DFT results

Calculations on tetragonal Al2 Ge2 K1 Na1 in P4mm (at p = 6 GPa) with r2SCAN meta-GGA yield a minimum optical phonon frequency ω_min at the Γ point (imaginary modes negative) of 86.32 cm⁻¹.

Calculations on orthorhombic P2 Si1 Zn1 in Pna2₁ (+1.5% uniaxial strain parallel to [100]) with MS2 yield a 50th-percentile optical transition energy of 4.888 eV.

With SOGGA, we obtain for Ta4VPd in Amm2 (+3% uniaxial strain along [100], other dimensions held) a computed VBM–CBM gap of 0.00 eV.

With r2SCAN meta-GGA, we obtain for cubic O8 Ti1 Zr3 in P4̄3m (+2.4% isotropic strain within the (001) plane) a V/N of 11.3 Å³ per atom.

With CAM-B3LYP, we obtain for orthorhombic Ag1 Br2 Cl2 K2 Li1 in Pmm2 a computed VBM–CBM gap of 6.62 eV.

Calculations on LaFeSnN in P4/nmm (spins alternating (100) planes) with HSE06 hybrid DFT yield a net magnetic moment μ of 0.00 Bohr magnetons per atom.

Calculations on orthorhombic F1 Ni1 O2 in C222₁ with r2SCAN meta-GGA yield a minimum optical phonon frequency ω_min at the Γ point (imaginary modes negative) of 147.3 cm⁻¹.

With SevenNet-l3i5+D3(BJ) (machine-learned potential), we obtain for monoclinic C₆H₉InF₃NO in P2₁/c (remark: doubtful: the cell is unstable against strain in DFT) a G_Hill of 5.50 GPa, a Hill Young's modulus EH of 14.91 GPa and a Poisson's ratio from the Hill-averaged bulk and shear moduli of 0.357.